DFT results

Calculations on Ge2PbSeTe2 (space group P1) with LDA yield a calculated minimum direct energy gap of 0.574 eV.